DFT results

trigonal In$_{6}$PtSr$_{2}$ (P-3m1) was studied in r2SCAN+SOC (remark: doubtful: it includes the strain energy of another functional's geometry), where its formation energy per atom equals -0.52 eV/atom.
cubic IrLaGe (P2$_{1}$3) was studied in hybrid DFT (HSE06) (remark: doubtful: it includes the strain energy of another functional's geometry), where its formation energy per atom equals -0.97 eV/atom.
rhombohedral MoTi$_{4}$C$_{5}$ (R-3m) was studied in hybrid DFT (HSE06), where its formation energy per atom equals -0.84 eV/atom.
Within r2SCAN+SOC, tetragonal Pd$_{2}$SrSi$_{2}$ (I4/mmm) (remark: doubtful: it includes the strain energy of another functional's geometry) is found to have a formation energy per atom of -0.76 eV/atom.
orthorhombic PtNa$_{2}$Se$_{2}$ (Cmc2$_{1}$) was studied in DFT (PBEsol), where its formation energy per atom equals -0.79 eV/atom.
Within PET-OMat-S (machine-learned potential), rhombohedral Ni$_{7}$Ti$_{6}$ (R-3m) is found to have a formation energy per atom of -0.39 eV/atom.
Within DFT (r2SCAN), tetragonal TaSe$_{4}$ (P4/mcc) is found to have a formation energy per atom of -0.55 eV/atom.
rhombohedral HfRb$_{2}$Cl$_{6}$ (R-3) was studied in hybrid DFT (HSE06) (remark: doubtful: it includes the strain energy of another functional's geometry), where its formation energy per atom equals -2.12 eV/atom.
orthorhombic Sn$_{2}$Cd$_{2}$AsP$_{3}$ (Fmm2) was studied in SevenNet-0 (machine-learned potential), where its formation energy per atom equals -0.12 eV/atom.
cubic Ca$_{6}$SiGeO$_{2}$ (Fm-3m) was studied in hybrid DFT (HSE06), where its formation energy per atom equals -1.56 eV/atom.
Zr4CoNi (I422) was studied in DFT (r2SCAN), where its formation energy per atom equals -0.24 eV/atom.
Sc4IrNi2Cu (R-3m) was studied in DFT-LDA (remark: doubtful: it includes the strain energy of another functional's geometry), where its formation energy per atom equals -0.60 eV/atom.
Within DFT (PBEsol), triclinic Sr$_{2}$B$_{4}$SnPbS$_{12}$ (P-1) is found to have a formation energy per atom of -0.66 eV/atom.
orthorhombic Sn$_{2}$Pb$_{2}$MgSe$_{5}$ (Imm2) was studied in BLYP (remark: doubtful: it includes the strain energy of another functional's geometry), where its formation energy per atom equals -0.61 eV/atom.
tetragonal MoTa$_{2}$ (P4/nmm) was studied in DFT (PBEsol), where its formation energy per atom equals -0.08 eV/atom.
Within PET-OMAD-S (machine-learned potential), orthorhombic Y$_{2}$La$_{4}$Sb$_{3}$P (Amm2) is found to have a formation energy per atom of -1.08 eV/atom.
Within DFT (r2SCAN), rhombohedral Sn$_{5}$Pt$_{2}$ (R-3m) is found to have a formation energy per atom of -0.31 eV/atom.
orthorhombic RhTaP (Pnma) was studied in hybrid DFT (HSE06) (remark: doubtful: it includes the strain energy of another functional's geometry), where its formation energy per atom equals -1.02 eV/atom.
Within hybrid DFT (HSE06), Sr3MgC8 (Cm) is found to have a formation energy per atom of 0.11 eV/atom.
Within r2SCAN+D3(BJ), SnPt2STe4Se (Cm) is found to have a formation energy per atom of -0.35 eV/atom.
cubic GaCoRhNb (F-43m) was studied in hybrid DFT (HSE06) (remark: doubtful: it includes the strain energy of another functional's geometry), where its formation energy per atom equals -0.71 eV/atom.
monoclinic WSrBa$_{2}$O$_{6}$ (C2/m) was studied in DFT-LDA (remark: doubtful: it includes the strain energy of another functional's geometry), where its formation energy per atom equals -3.14 eV/atom.
rhombohedral PtY$_{8}$P$_{3}$Te$_{4}$ (R-3m) was studied in DFT (PBEsol), where its formation energy per atom equals -1.51 eV/atom.
orthorhombic ZnAg$_{2}$F$_{5}$ (Cmcm) was studied in SOGGA (remark: doubtful: it includes the strain energy of another functional's geometry), where its formation energy per atom equals -1.40 eV/atom.